DFT results

Calculations on a neutral Ga-site vacancy (site 4 of 6) in Ga6N3P2As (Pm, No. 6) (cell size N_atoms = 24) with DFT-PBEsol yield a density of states within about 0.4 eV of the Fermi energy of 0.173 states/eV per atom.

Calculations on Ni at the Mn position in MnAu4Ag (P4/mmm, No. 123) (1-in-4 replacement) with AM05 (remark: not the ground state; doubtful: it includes the strain energy of another functional's geometry) yield a substitution energy of 0.27 eV.

Calculations on In3Se2 (R-3m, No. 166) with DFT-HSE06 yield a density of states within about 0.4 eV of the Fermi energy of 0.203 states/eV per atom.

Calculations on Cr at the vanadium position in CaV2O4 (I41/amd, No. 141) (1-in-8 replacement) with DFT-r2SCAN yield a lattice parameter along the a axis of 6.024 Å, a c-axis length of 9.199 Å, an average bond length at the dopant site (6 nearest neighbors) of 2.017 Å and an atomic volume change ΔΩ/Ω0 of -0.267 %.

Calculations on a neutral Sc-site vacancy (12-fold site) in Sc4ZrCu (P4/mmm, No. 123) (cell size N_atoms = 24) with DFT-HSE06 yield a density of states within about 0.4 eV of the Fermi energy of 0.819 states/eV per atom.

Calculations on a film with its surfaces parallel to the (010) planes of BaIr2Sn2 (~12 Å thick, indexed on the ordered crystal's axes) with DFT-PBEsol yield a lattice parameter along the a axis of 6.317 Å, a lattice constant b of 7.473 Å, an average nearest-neighbour interatomic distance of 2.755 Å and a vertical distance between the top and bottom atoms of 10.03 Å.

Calculations on Zr substituting for Ta (site 2 of 3) in TiTa3Mo4 (P4/mmm) (1 in 12) with DFT-PBEsol yield a substitution energy of 0.67 eV.

With DFT-HSE06, we obtain for Co at the Cu position in Cu2CdGeTe4 (I-42m, No. 121) (1-in-8 replacement) (remark: doubtful: the moment doesn't fit the electron count, so bands are partly filled on this k-mesh) a computed width of the largest electronic gap close to EF of 0.534 eV, a computed gap between the highest occupied and lowest unoccupied levels of 0.000 eV, a net spin magnetization integrated over the cell of 2.75 Bohr magnetons and a largest on-site spin moment of 2.413 Bohr magnetons.

With LDA+U+SOC, we obtain for neptunium trichloride(0001) surface (P63/m, No. 176) (t_film = 4.2 Å) an ionization potential (IP) of 6.44 eV.

With TM, we obtain for S substituting for O in ScOF (Pnma) (1 in 16) a computed width of the largest electronic gap close to EF of 4.139 eV and a computed gap between the highest occupied and lowest unoccupied levels of 4.139 eV.

With mBEEF, we obtain for Ba6Mg6As5PH6 (P31m, No. 157) a CBM effective mass of 0.45 m0.

Calculations on F substituting for O (site 4 of 4) in LaBiO4 (P21/c) (1 in 16) with DFT-r2SCAN yield a lattice parameter along the a axis of 8.000 Å, a lattice constant b of 5.747 Å, a c-axis length of 8.019 Å, an average bond length at the dopant site (2 nearest neighbors) of 2.327 Å and an atomic volume change ΔΩ/Ω0 of 1.920 %.